First-principles data

crystal & case & functional & remark & result \\
\hline
amorphous Si₃N₄ surface with 4.3 NH₂ nm⁻² and 4.3 NH nm⁻² & HfI4 adsorbed on a full inhibitor layer of acetylacetone (enol) (bound by Hacac + NH2* → C5H7O2* + NH3; 3.4 per nm²), less one molecule per cell,, 1.16 nm² cell & transition-state theory on ωB97M-V//r2SCAN+rVV10 & not checked against measurements; one patch of a glass that a learned potential made; the slab has a lower form; with estimated vibrations & Arrhenius parameter Ea of molecular desorption at 250 °C 1.69 eV; log10 of the rate coefficient for molecular desorption in s⁻¹ at 150 °C -2.0; log10 of the rate coefficient for molecular desorption in s⁻¹ at 250 °C 1.9; log10 of the rate coefficient for molecular desorption in s⁻¹ at 350 °C 4.5 \\
a-SiO₂ (4.1 OH/nm²) & (1,3-cyclohexadiene)(p-cymene)ruthenium adsorbed on a full inhibitor layer of acetic acid (bound by AcOH + OH* → C2H3O2* + H2O; 3.4 per nm²), less one molecule per cell,, 1.45 nm² cell & transition-state theory on rev-vdW-DF2//r2SCAN+rVV10 & not checked against measurements; one patch of a glass that a learned potential made; the slab has a lower form; with estimated vibrations & Arrhenius parameter Ea of molecular desorption at 250 °C 0.73 eV; log10 of the rate coefficient for molecular desorption in s⁻¹ at 150 °C 10.3; log10 of the rate coefficient for molecular desorption in s⁻¹ at 250 °C 11.9; log10 of the rate coefficient for molecular desorption in s⁻¹ at 350 °C 13.0 \\
a-Al₂O₃ (7.2 OH/nm²) & ethanethiol adsorbed, 1.11 nm² cell & transition-state theory on HSE06-D3(BJ)//r2SCAN+rVV10 & not checked against measurements; one patch of a glass that a learned potential made; the slab has a lower form & Arrhenius parameter Ea of molecular desorption at 250 °C 0.77 eV; log10 of the rate coefficient for molecular desorption in s⁻¹ at 150 °C 7.9; log10 of the rate coefficient for molecular desorption in s⁻¹ at 250 °C 9.7; log10 of the rate coefficient for molecular desorption in s⁻¹ at 350 °C 10.8; log10 of the rate coefficient for molecular desorption in s⁻¹ at 450 °C 11.7 \\
bare (110) face of tungsten & bis(ethylbenzene)molybdenum adsorbed on a full inhibitor layer of bis(dimethylamino)dimethylsilane (bound by SiMe2(NMe2)2 → SiC4H12N* + C2H6N*; 1.3 per nm²), 1.48 nm² cell & transition-state theory on optB88-vdW//r2SCAN+rVV10 & not checked against measurements; a structure isn't fully relaxed; with estimated vibrations & Arrhenius parameter Ea of molecular desorption at 250 °C 0.87 eV; log10 of the rate coefficient for molecular desorption in s⁻¹ at 150 °C 8.1; log10 of the rate coefficient for molecular desorption in s⁻¹ at 250 °C 10.1; log10 of the rate coefficient for molecular desorption in s⁻¹ at 350 °C 11.4 \\